DFT results

| crystal | theory | specific grain boundary resistance [fΩ m²] |
|---|---|---|
| Mo Σ7(123) grain boundary | LDA (CP2K, unrelaxed, basis: double-ζ polarised, mesh ang: 28, reach ang: 12, transmission mesh ang: 130) | 0.732 |
| C-doped Cu Σ11(113) grain boundary (interstitial site 1, 2-fold cell) | r²SCAN (CP2K, on a learned potential's structure, mesh ang: 28, transmission mesh ang: 130) | 0.533 |
| a Σ5(210) grain boundary in Cu with S in hole 1 | LDA (CP2K, on a learned potential's structure) | 0.75 |
| a (20-21) grain boundary in Ru with O in hole 3 | r²SCAN (our DFT code, on a learned potential's structure, mesh ang: 28, transmission mesh ang: 130) | 0.567 |
| second configuration of the Cu Σ17(530) GB | LDA (SIESTA, on a learned potential's structure, single-ζ, transmission mesh ang: 130) | 0.206 |
| C-decorated (10-15) grain boundary of Ru (interstitial site no. 1) | r²SCAN (CP2K, on a learned potential's structure, mesh ang: 28, transmission mesh ang: 130) | 0.61 |
| Σ3(111) GB in Cu with interstitial O at site 1 in a 2× supercell | LDA (CP2K, on a learned potential's structure, mesh ang: 28, transmission mesh ang: 130) | 1.113 |